Computed values

We ran r²SCAN+rVV10 with HSE06 band edges on the point defect Li(Mg) in Mg2BaP2 [#164] (remark: further charges may be stable) and found that its number of unpaired electrons (q = 0) is 1 and its number of unpaired electrons (q = -1) is 0.00.
When the point defect V(Ga) in Ga6Ca5O14 [#36] (8b position, fractional coordinates 0.24, 0.1, 0.27) is calculated with r²SCAN with HSE06 band edges, the number of unpaired electrons (q = -3) is 0.00.
When the point defect Se(i) in VAg3Se3S [#160] is calculated with r²SCAN+rVV10 with HSE06 band edges, the number of unpaired electrons (q = 0) is 0.00 and the number of unpaired electrons (q = -1) is 1.
When the point defect Ca(Ba) in CaBaO2 [#62] is calculated with r²SCAN with HSE06 band edges, the number of unpaired electrons (q = +1) is 1 and the number of unpaired electrons (q = 0) is 0.00.
We ran r²SCAN with HSE06 band edges on the point defect O(F) in Be3ZnRbF9 [#188] (6k site at (0.42, 0.28, 0.25)) and found that its number of unpaired electrons (q = +1) is 0.00, its number of unpaired electrons (q = 0) is 1 and its number of unpaired electrons (q = -1) is 0.00.
We ran r²SCAN with HSE06 band edges on the point defect V(Cs) in CdCsP3O9 [#62] (remark: further charges may be stable) and found that its number of unpaired electrons (q = 0) is 1 and its number of unpaired electrons (q = -1) is 0.00.
When interstitial S in antifluorite Na2S [Fm-3m] is calculated with r²SCAN with HSE06 band edges (remark: further charges may be stable), the number of unpaired electrons (q = +2) is 0.00, the number of unpaired electrons (q = +1) is 1, the number of unpaired electrons (q = 0) is 0.00 and the number of unpaired electrons (q = -2) is 0.00.
We ran r²SCAN with HSE06 band edges on the point defect Ba(Si) in silicon-I and found that its number of unpaired electrons (q = +1) is 1, its number of unpaired electrons (q = 0) is 0.00 and its number of unpaired electrons (q = -1) is 1.